Relaxed structures from a DFT study of these cases:
- an N vacancy with added F near the interface of pseudomorphic Al0.25Ga0.75N on GaN(0001)
- an N vacancy near the interface of pseudomorphic Al0.25Ga0.75N on GaN(0001)

They can include metastable forms and reference structures, such as a clean host or a free molecule. Learned potentials proposed many of the starting structures, and made any amorphous part.

A periodic cell (Al20FGa140N159), relaxed in r2SCAN:
320
Lattice="12.7344 0 0 0 11.0283 0 0 0 25.7721" pbc="T T T"
N 0.001 1.843 0.713
N 3.185 1.84 0.668
N 6.368 1.842 0.713
N 9.551 1.841 0.668
N 1.591 4.596 0.713
N 4.777 4.597 0.713
N 7.957 4.597 0.714
N 11.145 4.597 0.714
N 0.001 7.354 0.668
N 3.184 7.357 0.713
N 6.367 7.356 0.668
N 9.551 7.357 0.713
N 1.595 10.111 0.713
N 4.775 10.111 0.714
N 7.96 10.111 0.712
N 11.141 10.111 0.712
Ga 1.598 0.925 1.336
Ga 4.771 0.924 1.336
Ga 7.964 0.924 1.335
Ga 11.138 0.925 1.335
Ga 0 3.679 1.347
Ga 3.184 3.673 1.335
Ga 6.367 3.678 1.347
Ga 9.551 3.673 1.335
Ga 1.588 6.439 1.335
Ga 4.781 6.439 1.336
Ga 7.953 6.44 1.335
Ga 11.148 6.439 1.335
Ga 0.001 9.188 1.333
Ga 3.185 9.193 1.348
Ga 6.368 9.187 1.338
Ga 9.55 9.194 1.346
N 1.593 0.923 3.292
N 4.773 0.923 3.292
N 7.957 0.923 3.29
N 11.14 0.923 3.291
N 3.182 3.678 3.292
N 6.364 3.679 3.298
N 9.548 3.678 3.291
N 12.733 3.68 3.3
N 1.59 6.438 3.291
N 4.776 6.438 3.291
N 7.953 6.439 3.289
N 11.142 6.439 3.292
N -0.001 9.194 3.288
N 3.183 9.194 3.299
N 6.366 9.192 3.294
N 9.548 9.197 3.297
Ga -0.001 1.84 3.926
Ga 3.185 1.841 3.928
Ga 6.366 1.841 3.929
Ga 9.548 1.84 3.924
Ga 1.591 4.6 3.926
Ga 4.774 4.6 3.926
Ga 7.954 4.601 3.923
Ga 11.139 4.6 3.925
Ga 0 7.359 3.925
Ga 3.184 7.356 3.927
Ga 6.364 7.357 3.933
Ga 9.545 7.358 3.922
Ga 1.591 10.112 3.926
Ga 4.775 10.113 3.93
Ga 7.956 10.114 3.93
Ga 11.142 10.112 3.925
N 3.185 1.841 5.881
N 6.365 1.843 5.885
N 9.545 1.839 5.876
N 12.732 1.84 5.884
N 1.589 4.601 5.884
N 4.772 4.602 5.881
N 7.949 4.604 5.876
N 11.136 4.603 5.883
N 0.001 7.363 5.876
N 3.183 7.357 5.882
N 6.362 7.358 5.887
N 9.54 7.363 5.876
N 1.591 10.11 5.881
N 4.773 10.114 5.886
N 7.954 10.116 5.886
N 11.14 10.112 5.88
Ga 1.596 0.919 6.509
Ga 4.775 0.922 6.523
Ga 7.955 0.924 6.524
Ga 11.134 0.92 6.509
Ga 3.184 3.679 6.512
Ga 6.361 3.681 6.52
Ga 9.535 3.677 6.499
Ga 12.731 3.681 6.511
Ga 1.589 6.443 6.511
Ga 4.771 6.438 6.523
Ga 7.954 6.44 6.518
Ga 11.137 6.453 6.497
Ga 3.182 9.193 6.523
Ga 6.364 9.196 6.524
Ga 9.546 9.199 6.521
Ga 12.732 9.198 6.521
N 9.521 3.674 8.446
N 11.133 6.47 8.443
N 1.601 0.914 8.46
N 4.775 0.921 8.477
N 7.958 0.928 8.48
N 11.131 0.919 8.462
N 3.184 3.677 8.466
N 6.357 3.68 8.476
N 12.724 3.683 8.48
N 1.587 6.445 8.466
N 4.768 6.438 8.477
N 7.952 6.441 8.473
N 3.182 9.19 8.481
N 6.364 9.197 8.479
N 9.546 9.205 8.479
N 12.731 9.199 8.477
Ga 11.092 4.631 9.022
Ga 0.001 1.81 9.063
Ga 3.185 1.84 9.111
Ga 6.365 1.842 9.118
Ga 9.55 1.846 9.116
Ga 1.608 4.611 9.075
Ga 4.769 4.601 9.117
Ga 7.945 4.604 9.11
Ga 3.178 7.354 9.124
Ga 6.36 7.359 9.114
Ga 9.539 7.368 9.109
Ga 12.731 7.36 9.109
Ga 1.592 10.109 9.117
Ga 4.773 10.113 9.119
Ga 7.953 10.12 9.118
Ga 11.141 10.118 9.123
N 0.012 1.82 11.022
N 11.074 4.649 10.953
N 3.188 1.839 11.06
N 6.369 1.84 11.073
N 9.566 1.855 11.075
N 1.592 4.595 11.051
N 4.758 4.599 11.068
N 7.941 4.609 11.064
N 3.166 7.338 11.08
N 6.356 7.359 11.066
N 9.537 7.372 11.067
N 12.732 7.351 11.065
N 1.589 10.11 11.07
N 4.772 10.108 11.074
N 7.955 10.124 11.073
N 11.151 10.131 11.082
Ga 12.686 3.694 11.346
Ga 1.605 0.919 11.713
Ga 4.777 0.917 11.715
Ga 7.968 0.933 11.716
Ga 11.162 0.943 11.746
Ga 3.181 3.666 11.732
Ga 6.352 3.681 11.702
Ga 9.532 3.695 11.703
Ga 1.577 6.418 11.745
Ga 4.768 6.433 11.718
Ga 7.946 6.446 11.71
Ga 11.128 6.45 11.679
Ga 0.001 9.19 11.719
Ga 3.179 9.181 11.709
Ga 6.366 9.195 11.714
Ga 9.552 9.213 11.703
F 11.922 3.577 13.098
N 6.348 3.671 13.646
N 9.569 9.223 13.65
N 1.671 0.899 13.662
N 4.769 0.915 13.673
N 8.013 0.944 13.674
N 11.193 0.996 13.707
N 3.237 3.616 13.673
N 9.452 3.661 13.679
N 1.536 6.352 13.695
N 4.806 6.446 13.676
N 7.921 6.467 13.672
N 11.153 6.46 13.652
N 0.006 9.131 13.677
N 3.184 9.151 13.654
N 6.376 9.157 13.673
Al 3.216 1.823 14.278
Ga 6.38 1.836 14.29
Al 9.577 1.85 14.281
Ga 4.769 4.593 14.299
Ga 7.893 4.61 14.3
Ga 10.926 4.696 14.344
Al 0.01 7.318 14.282
Ga 3.157 7.299 14.295
Al 6.358 7.36 14.28
Ga 9.534 7.394 14.286
Ga 1.6 10.087 14.292
Ga 4.773 10.09 14.291
Ga 7.965 10.121 14.291
Ga 11.177 10.148 14.294
Ga 0.164 1.968 14.351
Ga 1.521 4.373 14.351
N 3.197 1.832 16.177
N 9.562 1.839 16.176
N 6.378 1.874 16.248
N 11.177 4.572 16.239
N 0.007 7.344 16.176
N 6.371 7.353 16.174
N 9.557 7.388 16.243
N 4.751 10.087 16.248
N 7.997 10.091 16.247
N 11.12 10.089 16.25
N 0.015 1.855 16.309
N 1.602 4.585 16.33
N 4.82 4.576 16.256
N 7.928 4.582 16.257
N 3.19 7.384 16.25
N 1.632 10.083 16.25
Al 0.029 3.673 16.848
Al 3.192 9.183 16.848
Al 9.559 9.193 16.847
Ga 1.619 0.91 16.872
Ga 4.78 0.917 16.854
Ga 7.973 0.922 16.853
Ga 11.147 0.917 16.859
Ga 3.207 3.663 16.877
Al 6.372 3.674 16.857
Ga 9.542 3.658 16.867
Ga 1.601 6.434 16.866
Ga 4.785 6.434 16.857
Ga 7.954 6.441 16.857
Ga 11.159 6.449 16.865
Ga 0.008 9.18 16.853
Ga 6.373 9.183 16.853
N 6.374 3.674 18.747
N 12.732 3.68 18.746
N 3.191 9.188 18.741
N 9.556 9.189 18.739
N 1.638 0.933 18.826
N 4.752 0.935 18.812
N 7.999 0.938 18.81
N 11.111 0.935 18.819
N 3.199 3.63 18.833
N 9.555 3.638 18.815
N 1.564 6.46 18.826
N 4.815 6.451 18.814
N 7.931 6.453 18.812
N 11.18 6.451 18.813
N 0.005 9.151 18.811
N 6.374 9.151 18.81
Ga 0.006 1.844 19.41
Al 3.195 1.833 19.425
Ga 6.374 1.842 19.418
Al 9.556 1.835 19.418
Ga 1.593 4.592 19.41
Ga 4.789 4.592 19.424
Ga 7.957 4.593 19.419
Ga 11.154 4.591 19.421
Al 0.007 7.354 19.42
Ga 3.19 7.359 19.42
Al 6.372 7.353 19.415
Ga 9.554 7.36 19.417
Ga 1.605 10.101 19.419
Ga 4.776 10.104 19.415
Ga 7.971 10.106 19.414
Ga 11.143 10.105 19.416
N 3.191 1.836 21.312
N 9.554 1.84 21.305
N 0.002 7.353 21.307
N 6.372 7.353 21.303
N 0.005 1.876 21.372
N 6.372 1.876 21.375
N 1.563 4.576 21.373
N 4.815 4.578 21.38
N 7.93 4.577 21.375
N 11.178 4.577 21.376
N 3.189 7.391 21.378
N 9.555 7.391 21.373
N 1.629 10.088 21.376
N 4.747 10.09 21.373
N 7.997 10.091 21.372
N 11.114 10.09 21.374
Ga 1.602 0.922 21.976
Ga 4.775 0.921 21.979
Ga 7.97 0.923 21.977
Ga 11.141 0.924 21.974
Al 0.005 3.676 21.975
Ga 3.187 3.669 21.976
Al 6.372 3.676 21.979
Ga 9.554 3.669 21.978
Ga 1.589 6.436 21.974
Ga 4.787 6.438 21.978
Ga 7.956 6.438 21.977
Ga 11.152 6.438 21.978
Ga 0.003 9.183 21.978
Al 3.188 9.19 21.979
Ga 6.372 9.184 21.975
Al 9.555 9.191 21.977
N 1.629 0.94 23.933
N 4.744 0.94 23.934
N 7.997 0.94 23.932
N 11.11 0.941 23.931
N 3.186 3.637 23.933
N 9.553 3.638 23.933
N 0.002 3.678 23.869
N 6.37 3.677 23.871
N 1.559 6.455 23.932
N 4.813 6.455 23.934
N 7.926 6.455 23.933
N 11.179 6.455 23.934
N 0.002 9.152 23.934
N 3.187 9.192 23.871
N 6.37 9.152 23.931
N 9.553 9.192 23.869
Ga 0.003 1.844 24.532
Al 3.186 1.84 24.542
Ga 6.37 1.843 24.534
Al 9.553 1.839 24.542
Ga 1.59 4.594 24.532
Ga 4.781 4.595 24.533
Ga 7.957 4.595 24.534
Ga 11.149 4.594 24.533
Al 0.002 7.354 24.542
Ga 3.186 7.358 24.533
Al 6.369 7.354 24.542
Ga 9.553 7.359 24.533
Ga 1.598 10.109 24.533
Ga 4.775 10.108 24.534
Ga 7.965 10.108 24.533
Ga 11.141 10.109 24.532

A periodic cell (Al20FGa140N159, charge +1, net moment 1 μB), relaxed in r2SCAN:
320
Lattice="12.7344 0 0 0 11.0283 0 0 0 25.7721" pbc="T T T"
N 0 1.843 0.716
N 3.184 1.841 0.67
N 6.367 1.843 0.715
N 9.551 1.841 0.67
N 1.59 4.597 0.716
N 4.777 4.597 0.715
N 7.958 4.597 0.715
N 11.145 4.597 0.716
N 0 7.355 0.67
N 3.184 7.357 0.715
N 6.368 7.356 0.67
N 9.551 7.357 0.715
N 1.594 10.112 0.716
N 4.774 10.111 0.715
N 7.961 10.111 0.714
N 11.141 10.112 0.715
Ga 1.597 0.925 1.338
Ga 4.771 0.925 1.337
Ga 7.964 0.925 1.337
Ga 11.137 0.925 1.338
Ga 3.184 3.673 1.338
Ga 6.367 3.679 1.349
Ga 9.551 3.673 1.338
Ga 1.587 6.439 1.338
Ga 4.781 6.439 1.337
Ga 7.954 6.439 1.337
Ga 11.148 6.439 1.338
Ga 0 9.187 1.337
Ga 3.184 9.193 1.349
Ga 6.367 9.187 1.338
Ga 9.55 9.193 1.349
Ga 0 3.679 1.351
N 1.592 0.922 3.296
N 4.773 0.922 3.294
N 7.959 0.922 3.293
N 11.14 0.922 3.296
N 3.182 3.677 3.295
N 6.365 3.678 3.301
N 9.549 3.676 3.295
N 12.733 3.678 3.305
N 1.589 6.436 3.295
N 4.776 6.437 3.293
N 7.955 6.437 3.293
N 11.143 6.436 3.296
N -0.001 9.19 3.293
N 3.183 9.192 3.301
N 6.366 9.191 3.294
N 9.549 9.193 3.301
Ga -0.001 1.839 3.928
Ga 3.184 1.84 3.928
Ga 6.366 1.839 3.927
Ga 9.548 1.839 3.928
Ga 1.591 4.598 3.928
Ga 4.774 4.598 3.926
Ga 7.957 4.598 3.925
Ga 11.14 4.598 3.928
Ga -0.001 7.355 3.928
Ga 3.184 7.354 3.926
Ga 6.366 7.355 3.93
Ga 9.548 7.354 3.925
Ga 1.59 10.11 3.925
Ga 4.775 10.112 3.927
Ga 7.956 10.112 3.927
Ga 11.142 10.11 3.925
N 3.184 1.839 5.885
N 6.365 1.839 5.885
N 9.546 1.838 5.884
N 12.732 1.838 5.891
N 1.589 4.596 5.89
N 4.773 4.598 5.884
N 7.954 4.598 5.883
N 11.139 4.596 5.891
N -0.001 7.355 5.885
N 3.183 7.354 5.884
N 6.365 7.354 5.887
N 9.546 7.354 5.883
N 1.59 10.108 5.883
N 4.774 10.111 5.885
N 7.956 10.111 5.885
N 11.14 10.108 5.883
Ga 1.595 0.916 6.508
Ga 4.775 0.919 6.517
Ga 7.954 0.92 6.517
Ga 11.135 0.916 6.508
Ga 3.185 3.676 6.511
Ga 6.363 3.677 6.516
Ga 9.541 3.675 6.508
Ga 12.732 3.677 6.515
Ga 1.591 6.439 6.511
Ga 4.774 6.435 6.516
Ga 7.955 6.435 6.515
Ga 11.139 6.441 6.508
Ga 3.183 9.191 6.516
Ga 6.364 9.192 6.517
Ga 9.546 9.192 6.515
Ga 12.732 9.193 6.514
N 1.597 0.912 8.468
N 4.773 0.92 8.476
N 7.954 0.92 8.476
N 11.13 0.912 8.468
N 3.185 3.676 8.472
N 6.361 3.676 8.477
N 9.536 3.673 8.468
N 12.729 3.675 8.495
N 1.591 6.439 8.472
N 4.773 6.434 8.475
N 7.954 6.434 8.474
N 11.137 6.444 8.467
N 3.183 9.19 8.477
N 6.364 9.192 8.475
N 9.544 9.191 8.476
N 12.732 9.191 8.475
Ga 3.185 1.838 9.104
Ga 6.363 1.838 9.109
Ga 9.544 1.837 9.104
Ga 12.731 1.807 9.065
Ga 1.607 4.607 9.079
Ga 4.774 4.599 9.108
Ga 7.949 4.598 9.105
Ga 11.112 4.61 9.066
Ga 3.186 7.354 9.108
Ga 6.363 7.355 9.106
Ga 9.541 7.355 9.103
Ga 12.733 7.355 9.102
Ga 1.591 10.104 9.105
Ga 4.775 10.112 9.108
Ga 7.952 10.112 9.107
Ga 11.138 10.103 9.104
N 12.729 1.808 11.041
N 11.113 4.608 11.042
N 3.179 1.843 11.064
N 6.362 1.838 11.068
N 9.549 1.839 11.067
N 1.594 4.6 11.069
N 4.765 4.6 11.068
N 7.953 4.598 11.066
N 0 7.349 11.063
N 3.182 7.348 11.068
N 9.545 7.349 11.065
N 6.364 7.355 11.063
N 1.587 10.107 11.068
N 4.775 10.114 11.067
N 7.953 10.113 11.067
N 11.141 10.104 11.066
Ga 12.715 3.666 11.416
Ga 1.6 0.913 11.688
Ga 4.772 0.921 11.707
Ga 7.951 0.92 11.706
Ga 11.127 0.906 11.7
Ga 3.188 3.673 11.715
Ga 6.358 3.677 11.692
Ga 9.53 3.673 11.7
Ga 1.592 6.445 11.715
Ga 4.777 6.437 11.707
Ga 7.949 6.436 11.703
Ga 11.14 6.445 11.687
Ga 3.187 9.19 11.691
Ga 6.363 9.191 11.706
Ga 9.541 9.189 11.687
Ga 12.732 9.187 11.705
F 12.244 3.379 13.38
N 6.359 3.674 13.64
N 3.194 9.203 13.64
N 9.536 9.183 13.637
N 1.621 0.939 13.656
N 4.737 0.945 13.668
N 7.984 0.939 13.667
N 11.089 0.897 13.669
N 9.514 3.644 13.669
N 3.205 3.65 13.671
N 1.585 6.483 13.67
N 4.813 6.458 13.669
N 7.924 6.451 13.667
N 11.175 6.453 13.656
N 12.732 9.148 13.669
N 6.365 9.161 13.667
Ga 12.721 1.634 14.344
Ga 6.36 1.841 14.289
Al 9.536 1.832 14.279
Al 3.185 1.854 14.282
Ga 1.651 4.641 14.342
Ga 4.789 4.607 14.295
Ga 7.92 4.599 14.292
Ga 10.971 4.686 14.344
Al 0.014 7.348 14.282
Ga 3.208 7.373 14.295
Al 6.368 7.362 14.276
Ga 9.528 7.366 14.288
Ga 1.603 10.085 14.287
Ga 4.78 10.122 14.289
Ga 7.951 10.114 14.288
Ga 11.123 10.069 14.292
N 3.187 1.848 16.172
N 9.552 1.841 16.168
N -0.001 1.88 16.235
N 6.37 1.88 16.243
N 4.818 4.586 16.248
N 7.933 4.582 16.245
N 11.178 4.578 16.237
N 0.007 7.357 16.171
N 3.194 7.402 16.247
N 6.373 7.358 16.168
N 9.557 7.388 16.24
N 1.625 10.1 16.24
N 4.749 10.1 16.243
N 7.993 10.095 16.242
N 11.113 10.093 16.244
N 1.597 4.602 16.294
Al 0.023 3.692 16.836
Ga 1.617 0.926 16.866
Ga 4.775 0.928 16.856
Ga 7.961 0.923 16.855
Ga 11.121 0.92 16.867
Ga 3.21 3.673 16.876
Al 6.372 3.68 16.855
Ga 9.54 3.662 16.868
Ga 4.789 6.445 16.86
Ga 7.954 6.442 16.858
Ga 1.6 6.464 16.876
Ga 11.158 6.457 16.867
Ga 0.004 9.19 16.858
Al 3.192 9.201 16.853
Ga 6.369 9.188 16.855
Al 9.55 9.193 16.852
N 0.003 3.68 18.724
N 6.373 3.681 18.741
N 3.186 9.199 18.739
N 9.554 9.193 18.738
N 1.627 0.945 18.808
N 4.746 0.944 18.808
N 7.995 0.943 18.806
N 11.112 0.943 18.809
N 3.194 3.641 18.821
N 9.555 3.642 18.809
N 1.564 6.465 18.821
N 4.813 6.458 18.811
N 7.93 6.457 18.808
N 11.181 6.456 18.809
N 0.003 9.158 18.807
N 6.37 9.157 18.807
Al 3.19 1.842 19.423
Ga 6.37 1.85 19.42
Al 9.551 1.841 19.42
Ga 0.003 1.853 19.419
Ga 1.591 4.598 19.415
Ga 4.789 4.599 19.425
Ga 7.955 4.598 19.422
Ga 11.155 4.594 19.419
Al 0.004 7.36 19.423
Ga 3.191 7.368 19.425
Al 6.371 7.358 19.417
Ga 9.553 7.363 19.421
Ga 1.601 10.11 19.422
Ga 4.774 10.112 19.419
Ga 7.967 10.11 19.418
Ga 11.139 10.108 19.421
N 3.186 1.841 21.305
N 9.553 1.842 21.302
N 0.001 7.358 21.305
N 6.371 7.357 21.302
N 0.002 1.881 21.369
N 6.37 1.88 21.372
N 1.56 4.58 21.369
N 4.812 4.582 21.376
N 7.93 4.58 21.372
N 11.179 4.58 21.369
N 3.188 7.396 21.375
N 9.554 7.394 21.372
N 1.627 10.095 21.372
N 4.745 10.095 21.372
N 7.995 10.095 21.371
N 11.112 10.095 21.371
Ga 1.6 0.928 21.981
Ga 4.772 0.927 21.981
Ga 7.968 0.927 21.98
Ga 11.138 0.928 21.98
Al 0.003 3.681 21.98
Ga 3.186 3.673 21.979
Al 6.37 3.68 21.981
Ga 9.554 3.673 21.98
Ga 1.588 6.441 21.979
Ga 4.786 6.442 21.982
Ga 7.955 6.441 21.98
Ga 11.151 6.441 21.981
Ga 0.002 9.188 21.982
Al 3.186 9.196 21.981
Ga 6.37 9.187 21.979
Al 9.553 9.195 21.98
N 1.627 0.943 23.933
N 4.742 0.943 23.933
N 7.996 0.943 23.932
N 11.109 0.943 23.932
N 3.185 3.64 23.932
N 9.553 3.64 23.932
N 0.001 3.68 23.869
N 6.369 3.68 23.87
N 1.558 6.457 23.932
N 4.812 6.457 23.934
N 7.926 6.457 23.933
N 11.179 6.456 23.933
N 0.001 9.154 23.934
N 3.185 9.195 23.87
N 6.369 9.154 23.932
N 9.552 9.194 23.869
Ga 0.001 1.847 24.537
Al 3.185 1.842 24.545
Ga 6.369 1.846 24.536
Al 9.552 1.842 24.545
Ga 1.589 4.597 24.536
Ga 4.781 4.596 24.536
Ga 7.957 4.596 24.536
Ga 11.148 4.596 24.537
Al 0.002 7.355 24.545
Ga 3.185 7.361 24.536
Al 6.369 7.356 24.545
Ga 9.552 7.36 24.536
Ga 1.597 10.111 24.537
Ga 4.773 10.111 24.536
Ga 7.964 10.111 24.536
Ga 11.14 10.111 24.536

A periodic cell (Al20FGa140N159, charge +2), relaxed in r2SCAN:
320
Lattice="12.7344 0 0 0 11.0283 0 0 0 25.7721" pbc="T T T"
N -0.001 1.84 0.722
N 3.182 1.838 0.675
N 6.366 1.84 0.719
N 9.55 1.838 0.675
N 1.589 4.594 0.722
N 4.776 4.594 0.72
N 7.957 4.594 0.72
N 11.143 4.594 0.722
N -0.001 7.352 0.675
N 3.182 7.354 0.72
N 6.366 7.352 0.673
N 9.55 7.354 0.72
N 1.592 10.109 0.72
N 4.773 10.108 0.719
N 7.959 10.108 0.719
N 11.14 10.109 0.72
Ga 1.596 0.922 1.343
Ga 4.769 0.922 1.34
Ga 7.963 0.922 1.34
Ga 11.136 0.922 1.343
Ga 3.182 3.67 1.342
Ga 9.55 3.67 1.342
Ga 1.586 6.436 1.343
Ga 4.78 6.436 1.341
Ga 7.952 6.436 1.341
Ga 11.146 6.436 1.343
Ga -0.001 9.184 1.341
Ga 6.366 9.184 1.341
Ga 6.366 3.676 1.352
Ga 12.733 3.676 1.356
Ga 3.183 9.19 1.352
Ga 9.549 9.19 1.352
N 1.592 0.92 3.302
N 4.772 0.92 3.298
N 7.959 0.92 3.298
N 11.14 0.92 3.302
N 3.182 3.674 3.302
N 6.366 3.676 3.305
N 9.55 3.674 3.302
N 12.733 3.676 3.312
N 1.589 6.433 3.302
N 4.776 6.434 3.298
N 7.955 6.434 3.298
N 11.143 6.433 3.302
N 3.183 9.19 3.306
N 6.366 9.188 3.298
N 9.549 9.19 3.306
N 12.733 9.188 3.299
Ga -0.001 1.837 3.931
Ga 3.184 1.837 3.93
Ga 6.366 1.837 3.927
Ga 9.548 1.837 3.93
Ga 1.592 4.596 3.931
Ga 4.775 4.596 3.927
Ga 7.957 4.596 3.927
Ga 11.14 4.596 3.931
Ga -0.001 7.353 3.93
Ga 3.184 7.352 3.927
Ga 6.366 7.353 3.931
Ga 9.548 7.352 3.927
Ga 1.59 10.108 3.927
Ga 4.776 10.11 3.927
Ga 7.956 10.11 3.927
Ga 11.142 10.108 3.927
N -0.001 1.838 5.899
N 3.184 1.837 5.891
N 6.366 1.838 5.888
N 9.548 1.837 5.891
N 1.591 4.595 5.899
N 4.775 4.596 5.889
N 7.957 4.596 5.889
N 11.141 4.595 5.899
N -0.001 7.354 5.892
N 3.184 7.353 5.889
N 6.366 7.352 5.89
N 9.548 7.353 5.889
N 1.591 10.108 5.889
N 4.775 10.109 5.888
N 7.957 10.109 5.888
N 11.141 10.108 5.889
Ga 1.595 0.915 6.508
Ga 4.777 0.917 6.513
Ga 7.955 0.917 6.513
Ga 11.137 0.915 6.508
Ga 3.188 3.674 6.508
Ga 6.366 3.675 6.513
Ga 9.543 3.675 6.508
Ga 12.733 3.676 6.515
Ga 1.593 6.439 6.508
Ga 4.776 6.434 6.514
Ga 7.956 6.434 6.514
Ga 11.139 6.439 6.508
Ga -0.001 9.192 6.513
Ga 3.185 9.191 6.513
Ga 6.366 9.19 6.514
Ga 9.547 9.191 6.513
N 1.597 0.913 8.477
N 4.776 0.918 8.477
N 7.956 0.919 8.477
N 11.135 0.914 8.477
N -0.001 3.676 8.511
N 3.19 3.673 8.477
N 6.366 3.674 8.48
N 9.542 3.674 8.477
N 1.593 6.441 8.478
N 4.775 6.433 8.478
N 7.957 6.433 8.478
N 11.139 6.441 8.478
N 3.185 9.191 8.48
N 6.366 9.19 8.477
N 9.547 9.191 8.48
N 12.733 9.191 8.479
Ga -0.001 1.808 9.066
Ga 3.189 1.834 9.098
Ga 6.366 1.836 9.103
Ga 9.543 1.834 9.098
Ga 1.617 4.61 9.066
Ga 4.781 4.598 9.101
Ga 7.951 4.598 9.101
Ga 11.115 4.61 9.066
Ga -0.001 7.357 9.097
Ga 3.191 7.356 9.101
Ga 6.366 7.355 9.101
Ga 9.541 7.356 9.101
Ga 1.593 10.102 9.101
Ga 4.779 10.11 9.103
Ga 7.953 10.11 9.103
Ga 11.139 10.102 9.101
N -0.001 1.821 11.074
N 3.183 1.838 11.065
N 6.366 1.835 11.067
N 9.549 1.838 11.065
N 1.605 4.604 11.074
N 4.772 4.597 11.068
N 7.96 4.598 11.068
N 11.127 4.604 11.074
N 3.184 7.349 11.068
N 9.548 7.349 11.069
N -0.001 7.352 11.066
N 6.366 7.353 11.063
N 1.588 10.109 11.069
N 4.778 10.111 11.067
N 7.954 10.111 11.067
N 11.144 10.109 11.069
Ga 12.733 3.676 11.379
Ga 1.608 0.91 11.688
Ga 4.779 0.916 11.701
Ga 7.953 0.916 11.701
Ga 11.124 0.91 11.688
Ga 3.199 3.666 11.688
Ga 6.366 3.672 11.682
Ga 9.533 3.667 11.688
Ga 4.78 6.436 11.698
Ga 7.952 6.436 11.699
Ga 1.592 6.452 11.688
Ga 11.14 6.452 11.689
Ga -0.001 9.192 11.699
Ga 3.189 9.192 11.682
Ga 6.366 9.189 11.701
Ga 9.542 9.192 11.682
N 6.366 3.666 13.635
N 3.189 9.194 13.635
N 9.543 9.195 13.635
N 1.626 0.938 13.66
N 4.74 0.939 13.665
N 7.992 0.94 13.665
N 11.107 0.939 13.659
N 3.182 3.634 13.659
N 9.55 3.635 13.659
F 12.731 3.676 13.652
N 4.805 6.448 13.665
N 7.927 6.448 13.666
N 1.557 6.455 13.659
N 11.175 6.455 13.66
N 6.366 9.156 13.665
N 12.733 9.152 13.667
Al 3.193 1.832 14.286
Ga 6.366 1.831 14.29
Al 9.539 1.832 14.286
Ga 4.807 4.599 14.29
Ga 7.925 4.599 14.29
Al -0.001 7.359 14.286
Ga 3.21 7.378 14.29
Al 6.366 7.358 14.274
Ga 9.522 7.379 14.29
Ga 1.606 10.078 14.291
Ga 4.783 10.114 14.289
Ga 7.949 10.114 14.289
Ga 11.126 10.078 14.291
Ga 12.733 1.598 14.364
Ga 1.8 4.716 14.364
Ga 10.933 4.716 14.364
N 3.182 1.838 16.169
N 9.55 1.838 16.169
N -0.001 1.875 16.235
N 6.366 1.874 16.24
N 1.559 4.577 16.235
N 4.803 4.576 16.238
N 7.929 4.576 16.238
N 11.173 4.578 16.235
N -0.001 7.354 16.169
N 3.18 7.387 16.238
N 6.366 7.35 16.164
N 9.552 7.387 16.238
N 1.622 10.094 16.239
N 4.743 10.091 16.239
N 7.989 10.091 16.239
N 11.11 10.094 16.239
Al 12.733 3.677 16.849
Ga 1.619 0.915 16.878
Ga 4.775 0.917 16.861
Ga 7.957 0.917 16.861
Ga 11.113 0.915 16.878
Ga 3.201 3.655 16.878
Al 6.366 3.672 16.855
Ga 9.531 3.655 16.877
Ga 4.784 6.438 16.86
Ga 7.948 6.438 16.86
Ga 1.583 6.46 16.878
Ga 11.149 6.459 16.878
Al 3.187 9.192 16.856
Ga 6.366 9.181 16.858
Al 9.544 9.192 16.856
Ga 12.733 9.189 16.864
N 6.366 3.676 18.737
N 12.733 3.676 18.723
N 3.181 9.19 18.737
N 9.551 9.19 18.737
N 1.623 0.939 18.811
N 4.74 0.938 18.806
N 7.991 0.939 18.806
N 11.109 0.939 18.811
N 3.181 3.638 18.81
N 9.551 3.638 18.81
N 1.557 6.451 18.81
N 4.806 6.452 18.805
N 7.925 6.452 18.805
N 11.175 6.451 18.81
N 6.366 9.152 18.805
N 12.733 9.152 18.807
Ga -0.001 1.846 19.429
Al 3.186 1.836 19.427
Ga 6.366 1.845 19.425
Al 9.546 1.836 19.427
Ga 1.584 4.591 19.428
Ga 4.784 4.594 19.428
Ga 7.948 4.594 19.428
Ga 11.148 4.591 19.428
Al -0.001 7.354 19.428
Ga 3.187 7.361 19.428
Al 6.366 7.353 19.42
Ga 9.545 7.361 19.428
Ga 1.597 10.102 19.429
Ga 4.769 10.105 19.424
Ga 7.962 10.105 19.424
Ga 11.134 10.102 19.429
N 3.182 1.838 21.305
N 9.55 1.838 21.305
N -0.001 7.353 21.305
N 6.366 7.352 21.302
N -0.001 1.878 21.372
N 6.366 1.876 21.372
N 1.556 4.575 21.372
N 4.807 4.576 21.373
N 7.925 4.576 21.373
N 11.175 4.576 21.372
N 3.182 7.39 21.373
N 9.55 7.39 21.373
N 1.623 10.091 21.374
N 4.741 10.09 21.372
N 7.991 10.09 21.372
N 11.109 10.091 21.374
Ga 1.598 0.923 21.988
Ga 4.768 0.922 21.986
Ga 7.964 0.922 21.986
Ga 11.134 0.923 21.988
Ga 3.183 3.668 21.987
Al 6.366 3.675 21.986
Ga 9.549 3.668 21.987
Al 12.733 3.676 21.989
Ga 1.584 6.437 21.988
Ga 4.782 6.438 21.986
Ga 7.95 6.437 21.986
Ga 11.148 6.437 21.988
Ga -0.001 9.183 21.989
Al 3.183 9.191 21.986
Ga 6.366 9.182 21.985
Al 9.549 9.191 21.986
N 1.625 0.94 23.936
N 4.739 0.939 23.935
N 7.993 0.939 23.935
N 11.107 0.939 23.936
N 3.182 3.636 23.936
N 9.55 3.636 23.936
N 6.366 3.676 23.873
N 12.733 3.676 23.874
N 1.556 6.452 23.936
N 4.809 6.453 23.935
N 7.923 6.453 23.935
N 11.176 6.453 23.936
N 3.182 9.19 23.873
N 6.366 9.15 23.934
N 9.55 9.19 23.873
N 12.733 9.15 23.937
Ga -0.001 1.843 24.544
Ga 6.366 1.843 24.541
Ga 1.587 4.593 24.544
Ga 4.778 4.593 24.542
Ga 7.954 4.593 24.542
Ga 11.145 4.593 24.544
Ga 3.183 7.357 24.542
Al 6.366 7.353 24.549
Ga 9.55 7.357 24.542
Ga 1.595 10.107 24.543
Ga 4.77 10.107 24.541
Ga 7.961 10.107 24.541
Ga 11.137 10.107 24.543
Al 3.183 1.838 24.55
Al 9.55 1.838 24.55
Al -0.001 7.352 24.551
